{"compound": "Al_Hf–V_O pair at the 180° (010) DW in polar o-phase HfO2 (Pca2_1)", "system": "with the tetragonal pattern reversed and the polar layers in register, which is locally Pbca, charge +1, defect at (0, 0, 0) and (0.25, -0.25, 0.25) of the non-polar parent's cell, 3-fold O site, one defect per 53 Å² of wall, wall moving with oxygen crossing the cation plane", "method": "r²SCAN+rVV10", "remark": "not checked against measurements", "DW migration barrier, defect-free, same wall area [eV]": 0.826}
{"compound": "La_Hf–V_O pair at the 180° (010) DW in polar o-phase Hf0.5Zr0.5O2 (Pca2_1)", "system": "with the tetragonal pattern kept and the polar layers in register, cations ordered in planes that alternate along c, charge +1, defect at (0, 0, 0) and (-0.25, -0.25, -0.25) of the non-polar parent's cell, 3-fold O site, one defect per 53 Å² of wall, wall moving with oxygen staying in its cation tetrahedron", "method": "r²SCAN+rVV10", "remark": "not checked against measurements", "DW migration barrier, defect-free, same wall area [eV]": 0.141}
{"compound": "Y_Hf–V_O pair at the 180° (010) DW in polar o-phase Hf0.5Zr0.5O2 (Pca2_1)", "system": "with the tetragonal pattern kept and the polar layers in register, cations ordered in planes that alternate along c, charge +1, defect at (0, 0, 0) and (0.25, -0.25, -0.25) of the non-polar parent's cell, 3-fold O site, one defect per 53 Å² of wall, wall moving with oxygen staying in its cation tetrahedron", "method": "PBEsol on r²SCAN+rVV10 geometries", "remark": "not checked against measurements", "DW migration barrier, defect-free, same wall area [eV]": 0.127}
{"compound": "N_O at the 180° domain wall on (110) in polar orthorhombic HfO2 (space group Pca2_1)", "system": "with the tetragonal pattern reversed and the polar layers in register, charge -1, defect at (0.25, 0.75, 0.25) of the non-polar parent's cell, 3-fold O site, one defect per 73 Å² of wall, wall moving with oxygen crossing the cation plane", "method": "PBEsol on r²SCAN+rVV10 geometries", "remark": "not checked against measurements; depends on the cell's width", "DW migration barrier, defect-free, same wall area [eV]": 0.276}
{"compound": "missing O atom at the (010) 180° domain wall of ferroelectric orthorhombic Hf0.5Zr0.5O2 (space group Pca2₁)", "system": "with the tetragonal pattern kept and the polar layers in register, cations ordered in planes that alternate along c, at +1% biaxial strain across the polar axis, charge +2, defect at (0.25, 0.75, 0.25) of the non-polar parent's cell, 3-fold O site, one defect per 53 Å² of wall, wall moving with oxygen staying in its cation tetrahedron", "method": "HSE06 on r²SCAN+rVV10 geometries", "remark": "not checked against measurements", "DW migration barrier, defect-free, same wall area [eV]": 0.206}